Q: What does r2SCAN give for Au replacing Si in hexagonal tantalum silicide (TaSi2) in P6222 (rich limits from the elemental reference phases or the onset of spontaneous vacancy formation, neglecting secondary compound phases) (remark: not checked against measurements)?
A: The defect formation energy of dissolved Au, Ta-rich chemical potentials, bulk Au reference is 0.84 eV and the defect formation energy of dissolved Au, Si-rich chemical potentials, bulk Au reference is 1.53 eV.

Q: What does rev-vdW-DF2 with HSE06 band edges give for W replacing Ta in ferroelectric LiO3Ta in R3c (chemical potentials referenced to the elemental phases) (remark: not checked against measurements)?
A: The formation energy ΔE_f with the Fermi level at the center of the bandgap is 1.97 eV and the stable charge state q at midgap E_F is 1 e.

Task: estimate the ωB97M-V/C-PCM//B3LYP-D4 result for the Ga-As hydrolysis step in acidic wet etching of GaAs (modeled by the Ga(OH)2(H2O)-AsH2 cluster) with aqueous H3O⁺ (1 further explicit water, etchant at 1 mol/L, hydrolysis) (remark: this method missed its lab check; the change with temperature is unreliable; the metal has fewer neighbors than in many solids, so may react far more easily than its film; the metal may hold too few waters; with so few waters the separated reactants lie too high, so the etchant seems too reactive; ωB97M-V's barriers on metals are below measured ones).
Answer: base-10 logarithm of the per-bond Eyring rate in s⁻¹ at 80 °C and an etchant concentration of 1 mol L⁻¹ 0.1 and base-10 logarithm of the per-bond Eyring rate in s⁻¹ at 160 °C and an etchant concentration of 1 mol L⁻¹ 2.6

Task: estimate the r2SCAN result for an O atom (bonded to 2 In, 1 Ga and 1 Zn; 3.45 Å from the defect) at an O vacancy (charge 0; the missing O was bonded to 3 In and 1 Zn; nearest metals In at 1.9 Å, In at 2.0 Å, In at 2.4 Å, Zn at 2.7 Å and Ga at 3.6 Å) in amorphous 4:1:1 indium-gallium-zinc oxide (remark: not checked against measurements; a learned potential made the glass; it may ionize in a larger cell; with the core hole its sign may differ).
Answer: initial-state O 1s binding energy relative to the average for oxygen in the defect-free film 0.36 eV and change in the atom's initial-state O 1s binding energy on introducing the defect 0.00 eV